Calculated properties

Q: What does PBEsol give for Zn3SbAs (Cmme) (at 1.5 GPa)?
A: The length of lattice vector a is 7.705 Å, the b-axis lattice constant is 8.899 Å, the c is 6.218 Å, the crystal density is 6.120 g/cm³, the mean nearest-neighbour (NN) spacing is 2.532 Å and the average nearest-neighbor distance at the 8-coordinate Zn site is 2.817 Å.